DFT results

- wurtzite AlN (space group P63mc), Ce on Al's site, neutral, 1 unpaired electron: r2SCAN + T-matrix (remark: not checked against measurements; leaves out scattering by the defect's spin or reorientation) lowest-lying phonon scattering resonance frequency, phase-shift derived, sharp or broad 3.0 THz